| Compound | Space group | System | Functional | Remark | ΔEB(Sr 3d) relative to Sr_Hf (q = -2) [eV] |
|---|---|---|---|---|---|
| HfZrO4 | Pc, No. 7 | Ti–Sr complex (Ti_Hf–Sr_Hf), polar orthorhombic phase, Hf and Zr in alternate (001) planes, charge -2, atom: Sr with 8 O at 2.26 to 3.05 Å, part of the defect | HSE06 ΔSCF on r2SCAN geometries | such values missed their lab check, which had only other elements | 0.18 |